DFT results

Formula & System & Method & Remark & Desorption energy of the etch product [eV] \\
\hline
CuCl(110) & reaction Cu(acnac)* → Cu vacancy + Cu(acnac)(g) (acnac = 4-iminopent-2-en-2-olate) at a top Cu atom (originally bonded to 3 Cl), 1.60 nm² cell & ωB97M-V//r2SCAN+rVV10 & not checked against measurements; the whole slab distorted, so it may not be the real surface & 2.33 \\
β-ZrF4 (100) surface & reaction Zr(OH)4* → Zr vacancy + Zr(OH)4(g) at a top Zr atom (originally bonded to 6 F), in-plane supercell area: 1.54 nm2 & HSE06-D3(BJ)//r2SCAN+rVV10 & not checked against measurements & 4.00 \\
(10-14) facet of MnCl2 & reaction Mn(Me2amd)* + Cl* → Mn vacancy + MnCl(Me2amd)(g) (Me2amd = N,N'-dimethylacetamidinate) at a top Mn atom (originally bonded to 5 Cl), in-plane supercell area: 1.58 nm2 & ωB97M-V//r2SCAN+rVV10 & not checked against measurements & 3.02 \\
fivefold-coordinated site on ScF3(100) & reaction Sc(dmae)3* → Sc vacancy + Sc(dmae)3(g) (dmae = 2-dimethylaminoethoxide) at a top Sc atom (originally bonded to 5 F), in-plane supercell area: 1.62 nm2 & HSE06-D3(BJ)//r2SCAN+rVV10 & not checked against measurements; crowded by its periodic images; includes a rearrangement of the surface; the vacancy's form may be peculiar to r2SCAN+rVV10 & 7.20 \\
fivefold-coordinated site on GaF3(01-12) & reaction Ga(N2H4)* + 3 F* → Ga vacancy + GaF3(N2H4)(g) at a top Ga atom (originally bonded to 5 F), in-plane supercell area: 2.01 nm2 & ωB97M-V//r2SCAN+rVV10 & not checked against measurements & 5.35 \\
bare bixbyite Y2O3(111) & reaction YCl3(N2H4)* + 3 H* (on O) → Y vacancy holding 3 H + YCl3(N2H4)(g) at a top Y atom (originally bonded to 5 O), 1.94 nm² cell & HSE06-D3(BJ)//r2SCAN+rVV10 & not checked against measurements; a state may be metastable & 7.02 \\
(110) facet of NiF2 & reaction Ni(PMe3)* + 2 F* → Ni vacancy + NiF2(PMe3)(g) at a top Ni atom (originally bonded to 5 F), in-plane supercell area: 1.20 nm2 & rev-vdW-DF2//r2SCAN+rVV10 & not checked against measurements; a structure isn't fully relaxed; another spin state is close in energy & 4.44 \\
(110) facet of MgF2 & reaction Mg(OH)2* → Mg vacancy + Mg(OH)2(g) at a top Mg atom (originally bonded to 5 F), in-plane supercell area: 1.58 nm2 & RPBE//r2SCAN+rVV10 & not checked against measurements & 4.44 \\
F-terminated α-Al2O3(0001) (10.2 F/nm²) & reaction Al(dmae)* + 2 F* → Al vacancy + AlF2(dmae)(g) (dmae = 2-dimethylaminoethoxide) at a top Al atom (originally bonded to 3 F and 3 O), rebuilt surface structure, A_cell = 1.37 nm² & HSE06-D3(BJ)//r2SCAN+rVV10 & not checked against measurements; the surface has many rebuilt forms, and lower ones may exist & 6.02 \\
δ-ZnCl2 cut to expose its (100) plane & reaction Zn(py)2* + 2 Cl* → Zn vacancy + ZnCl2(py)2(g) (py = pyridine) at a top Zn atom (originally bonded to 4 Cl), in-plane supercell area: 1.82 nm2 & rev-vdW-DF2//r2SCAN+rVV10 & not checked against measurements & 1.90 \\
α-AlF3(01-12) with one added AlF3 unit & reaction Al(CF3COO)2* + F* → AlF(CF3COO)2(g) at the added Al atom (originally bonded to 5 F), 1.92 nm² cell & ωB97M-V//r2SCAN+rVV10 & not checked against measurements & 4.39 \\
(111) facet of SrF2 & reaction Sr(TMEDA)* + 2 F* → Sr vacancy + SrF2(TMEDA)(g) (TMEDA = tetramethylethylenediamine) at a top Sr atom (originally bonded to 7 F), in-plane supercell area: 1.29 nm2 & HSE06-D3(BJ)//r2SCAN+rVV10 & not checked against measurements & 6.27 \\